With Stillinger-Weber (force field), we obtain for monoclinic Cd3HgTe2S2 (Cm) a volume of 29.1 Å³ per atom.

With DFT-PBE, we obtain for rhombohedral La-Y compound LaY (R3m) a volume of 34.7 Å³ per atom.